DFT results

ωB97M-V/SMD//B3LYP-D4 run on Si-H scission in Si(CH3)3-H, a cluster model of hydrogen-rich SiC or SiCO, by OH⁻ in water, associative pathway, 3 additional explicit waters, etchant concentration 1 mol/L (remark: this method missed its lab check) finished: electronic energy of the reactant complex relative to the isolated reactants = -19.0 kJ mol⁻¹, electronic energy of TS1 (Si–O bond formation) relative to the isolated reactants = 28.5 kJ mol⁻¹, electronic energy of the first intermediate (adduct) relative to the separated reactants = 18.1 kJ mol⁻¹, TS2 electronic energy (Si-H bond breaks, vs. free reactants) = 31.9 kJ mol⁻¹, ΔE_elec of INT2 (bond broken, new group on the center) vs. separated reactants = -22.6 kJ mol⁻¹, electronic energy ΔE of the third TS (transfer of H) measured from the isolated reactants = -10.3 kJ mol⁻¹
r2SCAN meta-GGA run on a-InZnO (In:Zn = 1:1), O atom (bonded to 2 In and 2 Zn; 3.17 Å from the defect) at interstitial H (charge +1; as a hydroxyl; nearest metals In at 2.6 Å, In at 2.6 Å, In at 2.8 Å, Zn at 2.9 Å and Zn at 3.1 Å) (remark: such values missed their lab check; a learned potential made the glass) finished: ¹⁷O quadrupolar coupling constant C_Q = -2.75 MHz, quadrupole asymmetry parameter η = 0.85
RPBE//rev-vdW-DF2 run on MoCp2Cl2 adsorbed on Mo(110) precovered with 11.4 H per nm², surface cell area 1.75 nm² (remark: the same calculation in rev-vdW-DF2 missed its lab check on clean surfaces; an adsorbed state may be short-lived; it may split as it lands; it binds differently on the clean surface) finished: weakening of adsorption relative to the clean surface (positive if weaker) = 0.30 eV
r²SCAN+rVV10 run on vacuum-separated Hf0.5Zr0.5O2 (101) slab containing 3 cation planes and constructed from the tetragonal structure (space group P42/nmc), indexing cell 3.6 × 3.6 × 5.2 Å, Hf–Zr alternating-plane order, in-plane strain relaxed, as-cut areas, bare faces (remark: not checked against measurements) finished: average bond distance in metal layer 1 counting from the face with the higher vacuum energy = 2.149 angstrom, average bond distance in metal layer 2 counting from the face with the higher vacuum energy = 2.133 angstrom, average bond distance in metal layer 3 counting from the face with the higher vacuum energy = 2.147 angstrom
PBEsol on HSE06 geometries run on GaN (gallium nitride), potassium-for-gallium substitution (K_Ga), charge 0, spin 1, about Cs symmetry, nucleus: Ga with 4 N at 1.92 to 1.96 Å, 1.96 Å from the atom with the most spin, mean of 2 alike (remark: the isotropic part lacks core polarization) finished: ⁶⁹Ga isotropic hyperfine coupling = -31.2 MHz, ⁶⁹Ga anisotropic hyperfine parameter b (A∥ = a + 2b) = -1.11 MHz
ωB97M-V/SMD//B3LYP-D4 run on attack of two HF molecules in water that cleaves the Si–N bond of Si(CH3)(NH2)2-NHSiH3 (a molecular model of SiCN), 3 extra explicit H2O, [preassociated etchant] = 1 M, associative mechanism (remark: this method missed its lab check) finished: G(reactant complex) − G(separated reactants) at 25 °C = -0.5 kJ mol⁻¹, free energy of intermediate 1 (adduct) at 25 °C with respect to the separated reactants = -38.1 kJ mol⁻¹, ΔG(separated reactants → adduct Int2) at 25 °C = -71.3 kJ mol⁻¹, Gibbs energy of the third activated complex (Si-F bond forming) minus the summed Gibbs energies of the individual reactants at 25 °C = -53.3 kJ mol⁻¹, Gibbs free energy of the third intermediate (adduct) relative to the separated reactants at 25 °C = -87.1 kJ mol⁻¹, ΔG(TS4) vs. separated reactants (H transfer, 25 °C) = -54.9 kJ mol⁻¹
r2SCAN meta-GGA run on polar orthorhombic (Pca21) ZrO2 with Mg on 6.25% of the cation sites and Ta on 12.5% of the cation sites, stress-free, one quasi-random Zr26Ta4Mg2O64 cell finished: mean static dielectric constant at fixed strain = 26.9, static dielectric constant along the long a axis at fixed strain = 22.2, b-axis static k value at fixed strain = 29.2, static relative permittivity ε_r along the polar c-axis at constant strain = 29.1
LAK on r²SCAN geometries run on amorphous InGaZnO_x (In/Ga/Zn molar ratio 1/1/4), O atom (bonded to 4 Zn at 1.88 to 2.02 Å), quenched sample no. 6, free of defects (remark: such values missed their lab check; a learned potential made the glass) finished: ¹⁷O quadrupolar coupling constant C_Q = 2.40 MHz
r²SCAN+rVV10 run on bare MgO(100) surface, O atom (bonded to C, and to Mg of the surface; one of 2 alike) of intact adsorbed Mo(CO)6, coverage 0.71 × 10¹⁴ cm⁻² (remark: a bond of the surface opens) finished: oxygen–carbon bond length = 1.16 angstrom, oxygen–magnesium bond distance to the surface = 2.35 angstrom, z − z(top heavy atom of the adsorbate-free surface) = 2.3 angstrom
B2GP-PLYP-D3(BJ)//ωB97X-D3(BJ) run on ion-pair production in the gas phase (e + GaCl2(NiPr2) → GaCl(NiPr2)⁺ + Cl⁻ + e) (remark: not checked against measurements) finished: thermochemical threshold at 0 K = 7.30 eV
r2SCAN meta-GGA run on an extra Re atom in amorphous Ru72B28, relaxed from the largest voids, mean over sites (remark: a learned potential made the glass) finished: net Bader charge on Re in the relaxed resting position = 0.41 e, atomic volume of Re at its relaxed site from Bader analysis = 14.0 Å³, local moment on the Re atom at its resting site = 0 μB, d_min(Re–X) at rest, X = any neighbouring atom = 2.21 angstrom
harmonic transition-state theory on r²SCAN+rVV10//rev-vdW-DF2 run on splitting of chemisorbed SiHF3 into adsorbed SiHF2 and a fluorine adatom on Si-terminated Mo5Si3(110) (remark: the same calculation in rev-vdW-DF2 missed its lab check on barriers) finished: log10 of the forward rate constant in s⁻¹ at 200 °C = 1.8, log10 of the forward rate constant in s⁻¹ at 300 °C = 3.5, log10 of the forward rate constant in s⁻¹ at 400 °C = 4.6, lg(k_rev/s⁻¹) at 300 °C, site-normalised, unit coverages = -2.9, log10 of the reaction probability per incident gas molecule at 300 °C = -9.5
RPBE//r²SCAN+rVV10 run on restructured fluorinated hexagonal La2O3(0001) bearing F, with 3.3 HF nm⁻² adsorbed, reaction HF(g) → HF(surface, split or whole), 1.20 nm² surface cell (remark: not checked against measurements; a rebuilt layer, which a real surface needn't reach) finished: mean energy of reaction for building up this coverage from zero = -0.88 eV, coverage-averaged reaction energy, 1.7 nm⁻² → this coverage = -1.14 eV
HSE06 hybrid DFT run on alpha-quartz SiO2, carbon–zirconium defect pair (C_Si–Zr_Si), charge -1, spin 1/2, about C1 symmetry, nucleus: C with 3 O at 1.31 to 1.38 Å, part of the defect and with the most spin (remark: a lower, rearranged state exists) finished: ¹³C isotropic hyperfine parameter a_iso = 427 MHz, dipolar part of the ¹³C hyperfine interaction, (A∥ − A_iso)/2 = 69.2 MHz, net spin within the atom's Voronoi cell = 0.648 electrons, PAW-sphere s spin population of the atom = 0.066 electrons, site-projected net spin of p character (PAW sphere) = 0.340 electrons
PBEsol on rescaled r²SCAN geometries run on NiSi (nickel silicide) (Pnma), Pt-C complex (substitutional Pt and off-center substitutional C on two Ni sites), MnP-type, supercell with 96 lattice sites, 3.40 Å apart after relaxation, sites 3.85 Å apart in the perfect lattice, 2 host neighbours in common, C next to 4 Si and 1 Ni atoms (remark: not checked against measurements; may include binding to the vacancy beside C; the interaction reaches far, so further shells and periodic images may matter) finished: binding energy E_b (positive values indicate an attractive interaction) = 0.093 eV
r²SCAN ΔSCF run on alpha-quartz GeO2 (P3_121), fluorine–hafnium defect pair (F_O–Hf_Ge), charge +1, atom: O with 1 Ge at 1.74 Å and 1 Hf at 1.89 Å, 1.9 Å from the defect (remark: such values missed their lab check) finished: O 1s core-level shift relative to the perfect crystal = 0.00 eV, initial-state component of the oxygen 1s XPS chemical shift, referenced to the defect-free host = 0.13 eV, final-state relaxation contribution to the O 1s BE shift from the perfect-lattice value = -0.13 eV
harmonic transition-state theory on optB88-vdW//rev-vdW-DF2 run on reaction between adsorbed Ir(acac)3 and one O adatom that leaves Ir(CH3C(O)CHC(CH2)O)(acac)2 and OH bound to Ir(100), acac: acetylacetonate (remark: the same calculation in rev-vdW-DF2 missed its lab check on barriers; the barrier may be too low, as DFT didn't follow the whole path) finished: common logarithm of the rate constant of the forward reaction in s⁻¹ per site, at 200 °C and unit coverages = 4.7, common logarithm of the rate constant of the forward reaction in s⁻¹ per site, at 300 °C and unit coverages = 5.9, common logarithm of the rate constant of the forward reaction in s⁻¹ per site, at 400 °C and unit coverages = 6.9, lg(k_rev/s⁻¹) at 300 °C, site-normalised, unit coverages = -6.3
LAK on r²SCAN geometries run on amorphous InGaZnO_x (In/Ga/Zn molar ratio 5/1/6), In atom (bonded to 6 O; 3.63 Å from the defect) at interstitial H (charge -1; as a hydroxyl; nearest metals Zn at 2.4 Å, In at 2.4 Å, Zn at 2.4 Å, In at 2.5 Å and Zn at 2.9 Å) (remark: such values missed their lab check, which had only other elements; a learned potential made the glass; the structure isn't a minimum in HSE06; it may ionize in a larger cell; metals trap two of the electrons, and in HSE06 such forms are almost never as stable as charge +1) finished: ¹¹⁵In quadrupole coupling C_Q (eQV_zz/h) = -137 MHz
r²SCAN on HSE06 geometries run on AlN (aluminum nitride), mercury-for-aluminum substitution (Hg_Al), charge 0, spin 1/2, about C3v symmetry, nucleus: N with 4 Al at 1.89 Å, 2.86 Å from the atom with the most spin, mean of 3 alike finished: quadrupolar coupling constant C_Q for nitrogen-14 = -0.08 MHz, net spin within the atom's Voronoi cell = 0.039 electrons
r2SCAN meta-GGA run on a-InZnO (In:Zn = 2:1), O atom (bonded to 3 In; 3.15 Å from the defect) at an O vacancy holding one H (charge -1; as H on metal; the missing O was bonded to 3 In; nearest metals In at 1.7 Å, In at 1.9 Å, In at 2.2 Å, In at 3.3 Å and In at 3.7 Å) (remark: such values missed their lab check; a learned potential made the glass; it may ionize in a larger cell; metals trap two of the electrons, and in HSE06 such forms are almost never as stable as charge +1) finished: ¹⁷O quadrupolar coupling constant C_Q = 4.26 MHz, quadrupole asymmetry parameter η = 0.60
HISS run on C-type Sc2O3, interstitial hydrogen atom (H_i), net spin moment: 1 μB for charge 0, 0 μB for charge -1 (remark: one charge is never the lowest (negative U)) finished: mass-weighted displacement ΔQ between charge states 0 and -1 = 2.46 amu^½ Å, largest atomic displacement between the 0 and -1 charge states = 0.16 angstrom
optB88-vdW//rev-vdW-DF2 run on AlH2I(ads) → AlHI(ads) + H(ads) on Al/Cu-terminated θ-CuAl2(101) (remark: the same calculation in rev-vdW-DF2 missed its lab check) finished: activation barrier relative to the adsorbed reactant = 0.20 eV, TS energy vs. gas-phase reactant = -1.38 eV
r2SCAN meta-GGA run on antipolar orthorhombic (Pbca) HfO2 co-doped with 6.25 cat.% Al and 6.25 cat.% Nb, in-plane lattice fixed to the polar phase's (001) plane at 0% biaxial strain, most stable orientation of this phase, one Hf28Al2Nb2O64 special quasirandom structure (remark: not checked against measurements) finished: pseudocubic short-axis length = 4.991 angstrom, intermediate pseudocubic lattice parameter = 5.017 angstrom, pseudocubic long-axis length = 5.257 angstrom
HSE06 ΔSCF on r²SCAN geometries run on 4H-SiC (P63mc), Ti on Si's site next to interstitial C, 4H polytype, charge 0, on the Si site with 4 C at 1.88 to 1.89 Å and the C site with 4 Si at 1.89 Å, atom: C with 3 Si at 1.83 Å and 1 Ti at 2.06 Å, 2.1 Å from the defect (remark: such values missed their lab check) finished: ΔE_B(C 1s) relative to the same site in the perfect lattice = -1.04 eV, C 1s binding energy minus its site-averaged value in the defect-free lattice = -1.06 eV